Within ωB97M-V/SMD//B3LYP-D4, the aqueous oxidation of the Si-Ge bond of SiH(GeH3)(OH)-GeH3 (a cluster model of SiGe) by H2O2 with NH3 (3 further explicit waters, etchant at 1 mol/L, its parts already together, multistep oxidation) (remark: this method missed its lab check; the change with temperature is unreliable; ωB97M-V's barriers for Ge and SiGe are far above those from measured etch rates) is found to have a Gibbs free energy of activation ΔG‡ at 80 °C for the greatest climb from the reactants or any previously reached minimum of 58.1 kJ mol⁻¹ and a decadic logarithm of the Eyring–Polanyi rate per bond in s⁻¹ at 80 °C with the pre-formed etchant complex at 1 mol dm⁻³ of 4.3.

Within LAK on r2SCAN geometries, an O atom (bonded to 2 Ga and 1 Zn; 2.50 Å from the defect) at interstitial H (charge +1; as a hydroxyl; nearest metals Ga at 2.3 Å, Zn at 2.4 Å, Zn at 2.5 Å, Ga at 2.7 Å and Ga at 2.8 Å) in a-GaZnO (Ga:Zn = 1:1) (remark: such values missed their lab check; a learned potential made the glass) is found to have a ¹⁷O quadrupolar coupling constant C_Q of 4.12 MHz.

BP (F-43m) (in shear on (111) along [11-2], other stresses relaxed) was studied in RPBE, where its true stress in shear at 1.4% strain equals 2.00 GPa, its true stress in shear at 3.5% strain equals 4.88 GPa, its true stress in shear at 7% strain equals 9.34 GPa, its true stress in shear at 10.5% strain equals 13.3 GPa, its true stress in shear at 14% strain equals 16.5 GPa and its true stress in shear at 17.5% strain equals 18.9 GPa.

S at the coincidence-site interface formed by joining Mo(110) to Ti(0001) (solute coverage 1 atom per 1.05 nm², 15:14 coincidence cell, 0.4° rotation, Ti strained 1.4% and -0.6%) was studied in GGA-PBEsol (remark: the same calculation in r2SCAN missed its lab check; an idealized interface, with no sites tried inside the Ti; the partner has distorted; a lower, rearranged form isn't counted), where its Rice-Wang strengthening energy per solute atom (positive = strengthening, negative = embrittling), solute remaining on the Mo surface equals -0.49 eV.

An In atom (neighbours O at 2.09, 2.13, 2.20, 2.21, 2.28 and 2.47 Å; nearest metal Zn at 3.05 Å) in a-InZnO (In:Zn = 1:3) (quenched sample no. 7, free of defects) was studied in r²SCAN (remark: not checked against measurements; a learned potential made the glass), where its In 1s BE shift (initial state only) vs. mean In BE of the defect-free film equals 0.10 eV.

Rh(acac)(CO)2* → Rh(CH3C(O)CHC(CH2)O)(CO)2* + H* on Rh(211) with 7.9 preadsorbed O atoms per nm² (1.78 nm² cell, acac: acetylacetonate) was studied in harmonic transition-state theory on rev-vdW-DF2 (remark: this method missed its lab check on clean surfaces' barriers; the layer rearranges into a higher form than its reference, and a lower one may exist; may be too fast, as any rise to the separated fragments isn't counted), where its common logarithm of the reaction probability per surface collision from the gas phase at 300 °C, layer blocking not included equals -1.1.

a V_N–F complex near the Al2O3/GaN(0001) interface (1.5 Å deep in GaN, interface 1, Ga-face (0001) GaN/Al2O3) was studied in HSE (remark: one site in one model; the defect moves or rebonds away from this site; includes a wider rearrangement of the stack; a lower state of another sort isn't counted; not checked against measurements), where its F binding energy, EF at the valence band top of GaN, reference interstitial F 5.1 Å into GaN, positive when bound equals 2.17 eV.

The band of the C-H stretch of CH bonded to two C, Mo and Pt (mixed with the C-H stretch of CH bonded to two C and three Mo; one mode per cell) at the reacting site after the step Pt(MeCp)Me3 → Pt(MeCp)Me2* + Me* on bare Mo(110) surface (A_cell = 1.1 nm²) was studied in rev-vdW-DF2 (remark: such values missed their lab check in r2SCAN+rVV10; other bonds also changed, which the equation doesn't show; the product may have lower forms), where its harmonic vibrational wavenumber ν̃ equals 2923 cm⁻¹.

An O atom (bonded to 3 In and 1 Ga; 3.06 Å from the defect) at interstitial H (charge +1; as a hydroxyl; nearest metals Ga at 2.4 Å, In at 2.6 Å, Ga at 2.9 Å, In at 2.9 Å and In at 3.1 Å) in a-InGaO (In:Ga = 2:1) was studied in HSE06 on r2SCAN geometries (remark: such values missed their lab check; a learned potential made the glass), where its ¹⁷O quadrupolar coupling constant C_Q equals 3.24 MHz.

Within r2SCAN+rVV10//rev-vdW-DF2, the reaction Al(C2H5)(CH3O)* → Al(C2H5)* + CH3O* on Al-terminated D023-ZrAl3(110) (remark: the same calculation in rev-vdW-DF2 missed its lab check) is found to have a forward activation barrier from the adsorbed reactant of 0.62 eV.

Within HISS, an N vacancy with added H near the interface of h-BN on monolayer MoS2 (1.8 Å into the h-BN from interface 1) (remark: one site in one model; includes a wider rearrangement of the stack; its depth differs with its charge; not checked against measurements) is found to have a H binding energy at fixed charge state q = +1 (free-atom reference, positive = bound) of 1.65 eV and a H binding energy vs. the free atom, positive when bound, EF at the 1L-MoS2 CBM of 3.08 eV.

The reaction Y-O-H* + SiCl4 → Y-O-SiCl3* + HCl (next cycle's ligand exchange; following O-H* + YCp3 → O-Y(C5H5)2* + CpH and then O-Y(C5H5)2* + H2O → O-Y(C5H5)(OH)* + CpH and then O-Y(C5H5)(OH)* + H2O → O-Y(OH)2* + CpH; the grafted Y is bonded to three O and one OH of the surface) on α-cristobalite SiO2(101) at a hydroxyl coverage of 4.9 nm⁻² (one OH per silanol Si) (lateral cell size 1.63 nm²) was studied in r2SCAN+rVV10 (remark: a surface group had already gained or lost an atom, unlike in the equation; the starting fragment isn't quite the equation's), where its pre-reaction HOMO level of the slab relative to E_vac equals -6.86 eV, its E_LUMO of the slab vs. vacuum (before the step) equals -1.23 eV, its highest occupied level of the slab relative to the vacuum level after the reaction and removal of any gaseous product equals -7.52 eV and its post-reaction slab LUMO (vs. vacuum, any volatile product removed) equals -1.45 eV.

Within r2SCAN+rVV10 on r2SCAN geometries, an additional rhodium atom in the amorphous Hf2Si2O5N2 matrix (q = +1 e, averaged over the simulation cells) (remark: not checked against measurements; a learned potential made the glass) is found to have a diffusion barrier for 10 Å of travel starting at the global-minimum site of 2.03 eV.

The reaction Si-Si + H2S → Si-SH + H-Si of one molecule with one Si-Si bond in hydrogenated amorphous silicon, with 10% H (modelled as H12Si108) (at one 2.29 Å bond picked as typical, with the attacked Si bonded to 1 H and 3 Si, and the leaving Si to 4 Si at angles of 103°, 113° and 123° to the bond) was studied in PBE0-D3(BJ) on r2SCAN+rVV10 geometries (remark: the same calculation in r2SCAN+rVV10 missed its lab check on reaction energies; a learned potential made the glass; other bonds change too; some cells of the glass have a lower form; the attacked bond doesn't fully break), where its reaction energy relative to the gas-phase molecule and the pristine glass (negative = exothermic) equals 1.08 eV.

An O atom (bonded to 1 In, 1 Ga and 1 Zn; to 2 In, 1 Ga and 1 Zn without the defect; 2.79 Å from the defect) at interstitial H (charge +1; as a hydroxyl; nearest metals Ga at 2.3 Å, In at 2.5 Å, Ga at 2.8 Å, In at 2.9 Å and Zn at 3.0 Å) in amorphous In-Ga-Zn oxide (In:Ga:Zn = 5:1:3) was studied in r²SCAN (remark: not checked against measurements; a learned potential made the glass; includes a lasting rearrangement of the glass; without the cell's charged background, about 0.2 eV higher per unit of positive charge; with the core hole its sign may differ), where its O 1s BE shift (initial state only) vs. mean O BE of the defect-free film equals -0.34 eV and its ΔEB(O 1s, initial state) with respect to the same site in the defect-free cell equals -0.85 eV.

a 2-atom Sb cluster on the bare, p(2×2)-reconstructed Si(100) surface with buckled dimers (putative global minimum, unreacted with the surface) was studied in GGA-PBEsol (remark: the same calculation in r2SCAN+rVV10 missed its lab check; the intact adatom is only metastable), where its binding energy per atom relative to isolated adatoms (positive = bound) equals 0.67 eV and its energy required to detach a single atom from the cluster onto the bare surface as an isolated adatom equals 1.34 eV.

Within r2SCAN+rVV10 with HSE06 band edges, Au on Bi's site in rhombohedral Bi2Se3 (R-3m) (remark: spin-orbit coupling matters here, and is left out; less sure for a partly filled d or f shell; this method missed its lab check) is found to have a (0/2−) transition level above the valence band of 0.26 eV and a (0/2−) transition level below the conduction band of 0.55 eV.

The nearest metal to an H on metal at an O vacancy holding one H (charge -1; with two electrons trapped on metals) in low-density non-crystalline InGaZnO4 (mass density 4.75 g/cm³) was studied in LAK ΔSCF on r2SCAN geometries (remark: not checked against measurements; a learned potential made the glass; some sites may ionize in a larger cell; most sites are probably less stable than at charge +1), where its 1σ width of the Zn 2p core-level shift (CLS) distribution for the 5 sites where that species is Zn equals 0.42 eV.

A N atom occupying an O lattice site complexed with a P atom occupying a Si lattice site in HfSiO4 (hafnium orthosilicate) (I41/amd) (charge +1, spin 1/2, about Cs symmetry, nucleus: P with 3 O at 1.54 Å and 1 N at 1.63 Å, part of the defect, 1.63 Å from the atom with the most spin) was studied in HSE (remark: the isotropic part lacks core polarization), where its ³¹P HFC Axx (principal value of smallest magnitude) equals -85.7 MHz, its intermediate-magnitude principal value of the ³¹P hyperfine tensor equals -86.3 MHz and its ³¹P A-tensor principal component of greatest magnitude equals -92.6 MHz.

Within CCSD(T)//ωB97X-D3(BJ), the gas-phase ion-pair formation e⁻ + NbF5(PH3) → NbF4(PH3)⁺ + F⁻ + e⁻ (remark: not checked against measurements) is found to have a thermochemical reaction threshold ΔE(0 K) of 9.33 eV.

The Pt-C complex (substitutional Pt and off-center substitutional C on two Ni sites) in NiSi (nickel monosilicide) (Pnma) (MnP structure, 96-atom host supercell, relaxed distance 3.40 Å, ideal site distance 3.85 Å, 2 common host neighbors, C with 4 Si and 1 Ni neighbors) was studied in RPBE on rescaled r2SCAN geometries (remark: not checked against measurements; may include binding to the vacancy beside C; the interaction reaches far, so further shells and periodic images may matter), where its Eb (positive if bound) equals 0.097 eV.

Within HSE06-D3(BJ)//r2SCAN+rVV10, the reaction Hf(OH)2* + F* + H2O(g) → Hf(OH)3* + HF(g) at a top Hf atom (originally bonded to 6 F; already out on the surface, 6.3 Å from its lattice site) on fluorine-terminated m-HfO2(-111) with a F surface density of 18.3 nm⁻² (rebuilt surface geometry, in-plane cell area 1.31 nm²) (remark: not checked against measurements; includes a rearrangement of the surface; the surface has many rebuilt forms, and lower ones may exist; the surface is metastable, as it has a lower form) is found to have a reaction energy of the ligand's uptake of -0.08 eV.

Within TASK, Si on Hf's site near the interface of orthorhombic Hf0.5Zr0.5O2(100) on amorphous SiO2 (6.3 Å into the orthorhombic Hf0.5Zr0.5O2 from interface 1, at a site bonded to 7 O) (remark: one site in one model; involves a charge at which the stack's own anions bond to each other; the same calculation in HSE06 missed its lab check) is found to have an effective correlation energy U_eff at charge state +1 of 0.07 eV.

A Co atom occupying an In lattice site in bixbyite indium(III) oxide (Ia-3) (6-fold O-coordinated In site, mean distance 2.18 Å, total magnetic moment 4 μB for q = 0 and 3 μB for q = -1) was studied in DD-r2SCAN (remark: such values missed their lab check), where its ΔE_rel at q = 0, initial geometry q = -1 equals 0.93 eV, its Huang–Rhys factor for lattice relaxation after the charge-state change -1 → 0, evaluated in charge state 0 equals 17, its effective phonon energy ħΩ in charge state 0, along the 0/-1 configuration coordinate equals 51 meV, its ΔE_rel at q = -1, initial geometry q = 0 equals 0.94 eV, its Huang–Rhys factor for lattice relaxation after the charge-state change 0 → -1, evaluated in charge state -1 equals 19 and its effective phonon energy ħΩ in charge state -1, along the 0/-1 configuration coordinate equals 46 meV.